- bare (100) face of TiN, F atom (bonded to Ti of the surface; one of 2 alike) of reacted octafluorocyclobutane (split into C4F6 (on Ti) and 2 × F (on Ti)), at a coverage of 0.86/nm²: r2SCAN ΔSCF on r2SCAN+rVV10 geometries (remark: not checked against measurements; other products may be lower) core-level F 1s binding-energy shift (relative to F bonded to C in gaseous C4F8, after adding the adsorbate-free surface's work function) -8.01 eV, initial-state part of the F 1s shift (relative to F bonded to C in gaseous C4F8, after adding the adsorbate-free surface's work function) -4.57 eV, final-state (screening) part of the F 1s shift (relative to F bonded to C in gaseous C4F8, after adding the adsorbate-free surface's work function) -3.44 eV
- the gas-phase dissociative ionization e⁻ + CrOBr2 → CrBr2⁺ + O + 2 e⁻: B2GP-PLYP-D3(BJ)//ωB97X-D3(BJ) (remark: not checked against measurements; spin-contaminated) thermochemical threshold energy at 0 K 14.13 eV
- hexagonal Zr₅GeSb₃ [P6₃/mcm], cell and coordinates from the r²SCAN meta-GGA: HSE06 hybrid DFT ballistic conductance per area (across the (0001) plane) 0.371 ×10¹⁵ S/m², ballistic conductance per area (across the (10-10) plane) 0.252 ×10¹⁵ S/m², ballistic conductance per area (across the (11-20) plane) 0.255 ×10¹⁵ S/m², ballistic conductance per area (across the (10-11) plane) 0.331 ×10¹⁵ S/m²
- clean Mo(110), reaction Ru(EtCp)2 → Ru(EtCp)* + EtCp* (Ru(EtCp)2 = bis(ethylcyclopentadienyl)ruthenium) at a full inhibitor layer of 3-hexyne (bound by hexyne → C6H9* + ½ H2; 3.3 per nm²), supercell area 1.54 nm², p_gas = 10 Pa: transition-state theory on r2SCAN+rVV10 (remark: not checked against measurements; from a constrained structure, not a true saddle; the inhibitors move aside, over an unknown barrier; with estimated vibrations) log10 of the prefactor of the reaction from the adsorbed state in s⁻¹ (250 °C) 12.9, log10 of the rate constant of the reaction from the adsorbed state in s⁻¹ (250 °C) -45.3
- glassy InGaZnO₄, O atom (neighbours Ga at 1.86 Å (which has 4 O), Zn at 2.03 Å (5 O), Zn at 2.05 Å (4 O), In at 2.21 Å (5 O); 2.35 Å from the defect) at interstitial H (charge -1; as H on metal; nearest metals Zn at 1.7 Å, In at 1.8 Å, Zn at 2.8 Å, In at 2.8 Å and Ga at 2.9 Å): HSE06 ΔSCF on r2SCAN geometries (remark: not checked against measurements; a learned potential made the glass; usually not the lowest form at this charge; without the cell's charged background, about 0.2 eV higher per unit of positive charge) core-level O 1s binding-energy shift (relative to its element's mean in the defect-free film) 0.20 eV
- regular Si-O bond near the interface of Al2O3 on Si(001), 0.0 Å into the Si from interface 1, the upper (001) face of Si against Al2O3, total charge 0, reaction: Si-O + H2O → Si-OH + H-O: RPBE + transition-state theory with a kT/h prefactor (remark: one path at one site in one model; the bonds that change differ from those named; not checked against measurements) log10 of the zero-point-corrected forward rate per second (at 125 °C) -12.7, log10 of the zero-point-corrected forward rate per second (at 400 °C) -2.0, log10 of the zero-point-corrected reverse rate per second (at 125 °C) 3.9, log10 of the zero-point-corrected reverse rate per second (at 400 °C) 7.8
- bare anatase TiO2(101), O atom (in MoO2; bonded to Mo) of the adsorbed product of the step MoO2Cl* → MoO2* + Cl* (earlier: MoO2Cl2 dissociates at its bond to Cl), coverage 0.86 per nm²: HSE06 ΔSCF on r2SCAN+rVV10 geometries (remark: not checked against measurements; the product may have lower forms) core-level O 1s binding-energy shift (relative to O bonded to Mo in gaseous MoO2Cl2) -2.27 eV
- wurtzite GaN [P63mc], Si on Ga's site next to a vacancy of Ga, charge 0, spin 1, about C1 symmetry, nucleus: Si with 4 N at 1.70 to 1.80 Å, part of the defect, 5.15 Å from the atom with the most spin: DD-PBE0 on HSE06 geometries (remark: the ground state is unsure) net spin on the atom (in its Voronoi cell) 0.000 electrons
- an O vacancy in a stack of amorphous Ta2O5 between TiN(001) electrodes with 5.2 more O per nm², 8.4 Å from the electrode's outer plane at interface 2, in the amorphous Ta2O5, at a site bonded to 3 Ta, 8.6×10¹³ per cm²: r2SCAN meta-GGA (remark: one site in one model) charge state at the electrode's Fermi level 2 e, number of Bader electrons that the electrode gains from the defect 0.58, shortest distance across the vacancy, Ta-Ta 3.48 Å
- first In-P hydrolysis transition state (InP cluster model In(OH)₂(H₂O)-PH₂, aqueous), 2 further explicit waters, in pure water, hydrolysis; at this point: H transfer: B3LYP-D4/C-PCM In-P distance (bond to the leaving group) 2.539 Å, magnitude of the imaginary frequency 1159 cm-1
- tetragonal GeO₂ [P4₂/mnm], [10-1](101) slip, interplanar spacing 0.74 Å at the slip plane: r2SCAN meta-GGA (remark: not checked against measurements) unstable stacking fault energy (also relaxed sideways) 3016 mJ/m², fraction of the slip at the energy's maximum (also relaxed sideways) 0.34
- α-Al2O3 [R-3c], P on Al's site, net spin 0 μB at charge +2 and 1 μB at charge +1: DD-r2SCAN (remark: one charge is never the lowest (negative U); such values missed their lab check) vertical emission energy if radiative (electron capture at charge +2) 0.79 eV, vertical photoionization energy (electron release from charge +1) 7.10 eV, vertical emission energy if radiative (hole capture at charge +1) 3.05 eV, vertical photoionization energy (hole release from charge +2) 9.36 eV
- Ag adatom on free-standing 1L 1H-WSe₂ with a V_W + 3V_Se defect complex of adjacent sites, cut from the upper face: HSE06+rVV10 on r2SCAN+rVV10 geometries (remark: the same calculation in r2SCAN+rVV10 missed its lab check) binding energy (at its deepest site, against the free atom, positive if bound) 2.63 eV, energy relative to the free atom (at the transition state for passing through) -2.33 eV, energy relative to an adatom on the pristine sheet (at its deepest site) -2.02 eV, energy relative to an adatom on the pristine sheet (at the transition state for passing through) -1.72 eV
- cleavage of the Ge–Ge bond in the Ge cluster model Ge(GeH₃)(OH)₂-GeH₃ by aqueous H₂F₃⁻, associative attack at 1 molar etchant, with 3 more water molecules included explicitly: PBE0-D3(BJ)/SMD//B3LYP-D4 (remark: this method missed its lab check) Gibbs energy of the product complex relative to the separated reactants (25 °C) 12.6 kJ/mol
- tetragonal Ru₂Al₃ [I4/mmm], substitutional Cu on the Al site (Cu_Al), Wyckoff position 4e (Al): r2SCAN meta-GGA relaxation volume (245-site supercell) -2.3 Å³, distance from the defect atom to the nearest Al atom 2.53 Å, displacement of the Cu defect atom from the center of its site 0.18 Å, Bader charge of the Cu defect atom -0.53 e
- amorphous oxide with a metal composition of In:Ga:Zn = 2:3:1, Zn atom (bonded to 4 O; 3.48 Å from the defect) at an O vacancy (charge +2; the missing O was bonded to 1 In and 2 Ga; nearest metals Ga at 2.2 Å, In at 2.3 Å, Ga at 2.4 Å, Ga at 3.4 Å and Zn at 3.5 Å): LAK on r2SCAN geometries (remark: such values missed their lab check; a learned potential made the glass) quadrupole coupling C_Q of ⁶⁷Zn 29.6 MHz
- SiH(NMe2)3 adsorbed on fluorinated monoclinic HfO2(001), with 7.6 bridging F per nm², coverage 0.95 per nm², intact: r2SCAN+rVV10 (remark: not checked against measurements; partly dissociated, with a bond stretched by over 18%; one of several forms of this termination; the surface is metastable, as it has a lower form) adsorption energy (negative if bound) -1.79 eV
- reaction Si(OH)₂(CH₃)(OSiH₃) + HCl → SiCl(OH)₂(CH₃) + SiH₃(OH) in aqueous solution, in pure water, 1 M undissociated molecules, continuum solvation only: PBE0-D3(BJ)/SMD//B3LYP-D4 (remark: checked against only a few measurements) Gibbs energy of reaction at 25 °C 3.0 kJ/mol
- the gas-phase ion-pair formation e⁻ + SnClBr3 → SnBr3⁺ + Cl⁻ + e⁻: ωB97M-V//ωB97X-D3(BJ) (remark: not checked against measurements) thermochemical threshold energy at 0 K 8.16 eV
- gas-phase protolytic ligand exchange between RhCl(CO)₂ and CH₃CH(CH₃)OH forming Rh(CH₃CH(CH₃)O)(CO)₂ and HCl: transition-state theory with Eckart tunneling on PW6B95-D3(BJ)//ωB97X-D3(BJ) (remark: the same calculation in ωB97M-V missed its lab check on rates) log10 of the rate constant in cm³ molecule⁻¹ s⁻¹ (100 °C, high-pressure limit) -20.6, log10 of the rate constant in cm³ molecule⁻¹ s⁻¹ (200 °C, high-pressure limit) -19.7, log10 of the rate constant in cm³ molecule⁻¹ s⁻¹ (300 °C, high-pressure limit) -19.0, log10 of the rate constant in cm³ molecule⁻¹ s⁻¹ (400 °C, high-pressure limit) -18.6
- clean (10-10) facet of AlN, ordered monolayer of the thiol C18H38S (R-SH → RS* + H*, R = octadecyl, H* on a surface anion), areal density 3.24 nm⁻², 1-molecule supercell: BEEF-vdW on rev-vdW-DF2 geometries (remark: this kind of calculation missed its lab check; such changes were mostly too negative) change in work function on coating (the step in the vacuum level, with no band bending) -0.82 eV
- α-Ti [P63/mmc], Be on Ti's site: r2SCAN meta-GGA (remark: the same calculation in PBEsol missed its lab check) lowest principal value of the elastic dipole (positive if it expands the crystal) -6.2 eV, middle principal value of the elastic dipole (positive if it expands the crystal) -6.1 eV, highest principal value of the elastic dipole (positive if it expands the crystal) -6.1 eV
- gas-phase dissociative electron attachment e⁻ + SnMe3(SiMe3) → SnMe3 + SiMe3⁻: ωB97M-V//ωB97X-D3(BJ) (remark: not checked against measurements) thermochemical threshold energy at 0 K 2.06 eV
- layered hexagonal (held flat) ZnO with Mg on 58.3% of the cation sites, stress-free, one quasi-random Mg28Zn20O48 cell: HSE06 on r2SCAN+rVV10 geometries (remark: not checked against measurements) highest filled level relative to the wurtzite phase's (aligned at the anions) 0.50 eV, lowest empty level relative to the wurtzite phase's (aligned at the anions) 0.20 eV